Simulation summary

Compound; Case; Method; Remark; Thermodynamic charge transition level ε(-1/-2) referenced to the In0.5Ga0.5As valence band maximum [eV]
As vacancy near the Al2O3/In0.5Ga0.5As(001) interface with As termination; interface 1, upper (001) surface of In0.5Ga0.5As, As-terminated, adjoining Al2O3: site 9.7 Å within In0.5Ga0.5As, bonded to 2 Ga + 2 In; TASK; "one site in one model; one charge is only metastable; not converged with the cell's size; the same calculation in HSE06 missed its lab check"; 1.07